Within MACE-MPA-0 (machine-learned potential), Ti2Co3NiAl6 (I4mm) is found to have a shear modulus (Hill average) of 87.77 GPa, a Young's modulus (Hill average) of 223.2 GPa, a highest zone-centre vibration of the computed cell of 354.1 cm⁻¹, an energy of mixing from TiNi2Al3 and TiCo2Al3 in the P4/mmm structure of 3.307 meV/atom, a Poisson's ratio (Hill average) of 0.271 and a longitudinal speed of sound in a polycrystal of 7.342 km/s.

Ca2CuO4 (I4/mmm) was studied in MACE-MPA-0 (machine-learned potential), where its shear modulus (Hill average) equals 58.08 GPa, its Young's modulus (Hill average) equals 149.7 GPa, its elastic constant C11 equals 196.6 GPa, its elastic constant C12 equals 58.44 GPa, its elastic constant C13 equals 81.21 GPa and its elastic constant C33 equals 239.3 GPa.

Within r2SCAN, Ba<sub>2</sub>ZrGeO<sub>6</sub> (Fm-3m, #225) is found to have a shear modulus (Hill average) of 107.3 GPa, a Young's modulus (Hill average) of 267.3 GPa, an elastic constant C11 of 297.6 GPa, an elastic constant C12 of 113.8 GPa and an elastic constant C44 of 118.9 GPa.

Within SevenNet-0 (machine-learned potential), BeSiAs<sub>2</sub> (Pna2<sub>1</sub>, #33) is found to have a shear modulus (Hill average) of 23.08 GPa, a Young's modulus (Hill average) of 62.21 GPa, a Poisson's ratio (Hill average) of 0.348, a longitudinal speed of sound in a polycrystal of 4.965 km/s, a transverse speed of sound in a polycrystal of 2.398 km/s and an elastic Debye temperature of 299.0 K.

AlPOTe3 (P1) was studied in MACE-MPA-0 (machine-learned potential), where its shear modulus (Hill average) equals 8.69 GPa, its Young's modulus (Hill average) equals 22.56 GPa, its highest zone-centre vibration of the computed cell equals 876.4 cm⁻¹, its Poisson's ratio (Hill average) equals 0.298, its longitudinal speed of sound in a polycrystal equals 2.664 km/s and its transverse speed of sound in a polycrystal equals 1.428 km/s.

Within PET-OMat-S (machine-learned potential), Sc<sub>2</sub>ZrAuCu<sub>2</sub>Al<sub>3</sub> (Amm2, #38) is found to have a shear modulus (Hill average) of 50.10 GPa, a Young's modulus (Hill average) of 129.3 GPa, a Poisson's ratio (Hill average) of 0.291, a longitudinal speed of sound in a polycrystal of 5.242 km/s, a transverse speed of sound in a polycrystal of 2.848 km/s and an elastic Debye temperature of 364.3 K.

Sc<sub>3</sub>AlO<sub>6</sub> (R-3, #148) was studied in MACE-MPA-0 (machine-learned potential), where its shear modulus (Hill average) equals 83.64 GPa, its Young's modulus (Hill average) equals 214.9 GPa, its elastic constant C11 equals 293.2 GPa, its elastic constant C12 equals 98.13 GPa, its elastic constant C13 equals 118.3 GPa and its elastic constant C33 equals 245.5 GPa.

Within PET-MAD-S 1.6 (machine-learned potential), Mg2Sn3S3Se2 (R-3m) is found to have a shear modulus (Hill average) of 31.61 GPa, a Young's modulus (Hill average) of 80.67 GPa, an elastic constant C11 of 93.96 GPa, an elastic constant C12 of 37.51 GPa, an elastic constant C13 of 44.51 GPa and an elastic constant C33 of 100.4 GPa.

Within MACE-MPA-0 (machine-learned potential), ordered MgSe<sub>0.75</sub>Te<sub>0.25</sub> (Cm, #8) is found to have a shear modulus (Hill average) of 16.01 GPa, a Young's modulus (Hill average) of 42.77 GPa, a highest zone-centre vibration of the computed cell of 279.9 cm⁻¹, a Poisson's ratio (Hill average) of 0.336, a longitudinal speed of sound in a polycrystal of 4.415 km/s and a transverse speed of sound in a polycrystal of 2.195 km/s.

Within PET-MAD-S 1.6 (machine-learned potential), ordered WSi<sub>0.75</sub>Ge<sub>0.25</sub> (C2/m, #12) is found to have a shear modulus (Hill average) of 81.33 GPa, a Young's modulus (Hill average) of 212.5 GPa, a Poisson's ratio (Hill average) of 0.306, a longitudinal speed of sound in a polycrystal of 4.848 km/s, a transverse speed of sound in a polycrystal of 2.560 km/s and an elastic Debye temperature of 346.1 K.

Within r2SCAN, CoNi<sub>5</sub>Mg<sub>2</sub>C<sub>2</sub> (I4/mmm, #139) (remark: doubtful) is found to have a shear modulus (Hill average) of 77.78 GPa, a Young's modulus (Hill average) of 204.7 GPa, a highest zone-centre vibration of the computed cell of 716.9 cm⁻¹, a Poisson's ratio (Hill average) of 0.316, a longitudinal speed of sound in a polycrystal of 6.664 km/s and a transverse speed of sound in a polycrystal of 3.455 km/s.

ordered HgS<sub>0.5</sub>Se<sub>0.25</sub>Te<sub>0.25</sub> (P3m1, #156) was studied in PBEsol, where its shear modulus (Hill average) equals 13.94 GPa, its Young's modulus (Hill average) equals 38.33 GPa, its elastic constant C11 equals 70.26 GPa, its elastic constant C12 equals 44.50 GPa, its elastic constant C13 equals 36.29 GPa and its elastic constant C33 equals 84.01 GPa.

In2AlSbAs2 (P3m1) was studied in PBEsol, where its shear modulus (Hill average) equals 24.99 GPa, its Young's modulus (Hill average) equals 64.91 GPa, its elastic constant C11 equals 89.87 GPa, its elastic constant C12 equals 37.87 GPa, its elastic constant C13 equals 31.15 GPa and its elastic constant C33 equals 103.5 GPa.

HgZn2SeTe2 (Imm2) was studied in Stillinger-Weber (force field), where its shear modulus (Hill average) equals 20.18 GPa, its Young's modulus (Hill average) equals 53.85 GPa, its Poisson's ratio (Hill average) equals 0.334, its longitudinal speed of sound in a polycrystal equals 3.518 km/s, its transverse speed of sound in a polycrystal equals 1.756 km/s and its elastic Debye temperature equals 192.8 K.

ordered ZnSi<sub>0.75</sub>Ge<sub>0.25</sub>N<sub>2</sub> (P1, #1) was studied in PET-MAD-S 1.6 (machine-learned potential), where its shear modulus (Hill average) equals 116.9 GPa, its Young's modulus (Hill average) equals 292.6 GPa, its highest zone-centre vibration of the computed cell equals 901.5 cm⁻¹, its energy of mixing from ZnSiN2 and ZnGeN2 in the Pna21 structure equals 4.646 meV/atom, its Poisson's ratio (Hill average) equals 0.251 and its longitudinal speed of sound in a polycrystal equals 8.207 km/s.

Within SevenNet-0 (machine-learned potential), TiVGe (P-62m, #189) is found to have a shear modulus (Hill average) of 40.43 GPa, a Young's modulus (Hill average) of 111.0 GPa, an energy relative to the P4/nmm structure of 54.30 meV/atom, a Poisson's ratio (Hill average) of 0.372, a longitudinal speed of sound in a polycrystal of 5.633 km/s and a transverse speed of sound in a polycrystal of 2.542 km/s.

TiPtNiZn (I-4m2, #119) was studied in MACE-MPA-0 (machine-learned potential), where its shear modulus (Hill average) equals 60.97 GPa, its Young's modulus (Hill average) equals 164.2 GPa, its elastic constant C11 equals 224.2 GPa, its elastic constant C12 equals 141.0 GPa, its elastic constant C13 equals 162.2 GPa and its elastic constant C33 equals 235.0 GPa.

Within PET-MAD-S 1.6 (machine-learned potential), Ir<sub>5</sub>ZnAl<sub>4</sub> (P4/mmm, #123) is found to have a shear modulus (Hill average) of 124.8 GPa, a Young's modulus (Hill average) of 313.1 GPa, an elastic constant C11 of 368.0 GPa, an elastic constant C12 of 136.6 GPa, an elastic constant C13 of 132.7 GPa and an elastic constant C33 of 366.6 GPa.

Within PET-OMAD-S (machine-learned potential), antiperovskite Cr<sub>3</sub>GaN is found to have a shear modulus (Hill average) of 119.6 GPa, a Young's modulus (Hill average) of 307.5 GPa, an elastic constant C11 of 474.5 GPa, an elastic constant C12 of 121.1 GPa, an elastic constant C44 of 91.65 GPa and a Poisson's ratio (Hill average) of 0.285.

PbAl<sub>2</sub>HfSe<sub>6</sub> (R-3, #148) was studied in MACE-MPA-0+D3(BJ) (machine-learned potential), where its shear modulus (Hill average) equals 22.06 GPa, its Young's modulus (Hill average) equals 56.32 GPa, its elastic constant C11 equals 92.54 GPa, its elastic constant C12 equals 32.85 GPa, its elastic constant C13 equals 20.75 GPa and its elastic constant C33 equals 57.77 GPa.

K3Mg2BiO6 (C2/m) was studied in MACE-MPA-0 (machine-learned potential), where its shear modulus (Hill average) equals 44.80 GPa, its Young's modulus (Hill average) equals 111.9 GPa, its Poisson's ratio (Hill average) equals 0.249, its longitudinal speed of sound in a polycrystal equals 5.435 km/s, its transverse speed of sound in a polycrystal equals 3.142 km/s and its elastic Debye temperature equals 427.2 K.

Within PBEsol, CaPbCdO<sub>2</sub>Cl<sub>2</sub> (Cm, #8) is found to have a shear modulus (Hill average) of 16.77 GPa, a Young's modulus (Hill average) of 44.66 GPa, a Poisson's ratio (Hill average) of 0.332, a longitudinal speed of sound in a polycrystal of 3.512 km/s and a transverse speed of sound in a polycrystal of 1.762 km/s.

Bi<sub>7</sub>SbSe<sub>12</sub> (Pm, #6) was studied in PET-OMat-S+D3(BJ) (machine-learned potential), where its shear modulus (Hill average) equals 18.77 GPa, its Young's modulus (Hill average) equals 48.60 GPa, its highest zone-centre vibration of the computed cell equals 196.2 cm⁻¹, its energy of mixing from Sb2Se3 and Bi2Se3 in the Pnma structure equals 0.375 meV/atom and its Poisson's ratio (Hill average) equals 0.294.

Ti<sub>4</sub>RhCu (Cmmm, #65) was studied in MACE-MPA-0 (machine-learned potential), where its shear modulus (Hill average) equals 65.99 GPa, its Young's modulus (Hill average) equals 174.8 GPa, its Poisson's ratio (Hill average) equals 0.324, its longitudinal speed of sound in a polycrystal equals 6.260 km/s, its transverse speed of sound in a polycrystal equals 3.193 km/s and its elastic Debye temperature equals 429.0 K.

Within PBEsol, Ge<sub>6</sub>S<sub>5</sub>Se (P-3m1, #164) is found to have a shear modulus (Hill average) of 52.69 GPa, a Young's modulus (Hill average) of 126.7 GPa, an elastic constant C11 of 137.2 GPa, an elastic constant C12 of 28.55 GPa, an elastic constant C13 of 47.31 GPa and an elastic constant C33 of 117.3 GPa.

Nb3Ti3Ge2Si (P-62m) was studied in PET-OMat-S (machine-learned potential), where its shear modulus (Hill average) equals 84.84 GPa, its Young's modulus (Hill average) equals 216.3 GPa, its elastic constant C11 equals 275.6 GPa, its elastic constant C12 equals 102.3 GPa, its elastic constant C13 equals 117.4 GPa and its elastic constant C33 equals 220.7 GPa.

Ag<sub>7</sub>Cu (Fmmm, #69) was studied in PET-OMAD-S (machine-learned potential), where its shear modulus (Hill average) equals 37.08 GPa, its Young's modulus (Hill average) equals 100.6 GPa, its Poisson's ratio (Hill average) equals 0.356, its longitudinal speed of sound in a polycrystal equals 3.952 km/s, its transverse speed of sound in a polycrystal equals 1.869 km/s and its elastic Debye temperature equals 248.4 K.

Within PBEsol, SrPdCl<sub>6</sub> (R-3, #148) is found to have a shear modulus (Hill average) of 8.97 GPa, a Young's modulus (Hill average) of 24.14 GPa, an elastic constant C11 of 38.04 GPa, an elastic constant C12 of 17.16 GPa and an elastic constant C13 of 20.00 GPa.

Within SevenNet-l3i5 (machine-learned potential), AlW<sub>2</sub>C<sub>2</sub> (Immm, #71) (remark: doubtful: it relaxed to a cell whose proportions differ from the given one's by over 8%) is found to have a shear modulus (Hill average) of 71.49 GPa, a Young's modulus (Hill average) of 195.5 GPa, a Poisson's ratio (Hill average) of 0.368, a longitudinal speed of sound in a polycrystal of 5.371 km/s, a transverse speed of sound in a polycrystal of 2.458 km/s and an elastic Debye temperature of 362.7 K.

Within PET-MAD-S 1.6 (machine-learned potential), Y<sub>3</sub>AgAl<sub>5</sub> (P-62m, #189) is found to have a shear modulus (Hill average) of 46.85 GPa, a Young's modulus (Hill average) of 115.4 GPa, an elastic constant C11 of 123.7 GPa, an elastic constant C12 of 44.14 GPa, an elastic constant C13 of 47.67 GPa and an elastic constant C33 of 118.8 GPa.

Cd2HgZnSTe3 (Amm2) was studied in PBEsol, where its shear modulus (Hill average) equals 15.39 GPa, its Young's modulus (Hill average) equals 41.43 GPa, its highest zone-centre vibration of the computed cell equals 240.3 cm⁻¹, its energy of mixing from Cd3ZnSTe3 and Hg3ZnSTe3 in the Amm2 structure equals -6.120 meV/atom, its Poisson's ratio (Hill average) equals 0.346 and its longitudinal speed of sound in a polycrystal equals 3.240 km/s.

Within Stillinger-Weber (force field), Cd<sub>3</sub>Zn<sub>3</sub>S<sub>2</sub>Se<sub>4</sub> (P3m1, #156) is found to have a shear modulus (Hill average) of 33.29 GPa, a Young's modulus (Hill average) of 85.14 GPa, an elastic constant C11 of 115.9 GPa, an elastic constant C12 of 44.61 GPa, an elastic constant C13 of 37.00 GPa and an elastic constant C33 of 109.1 GPa.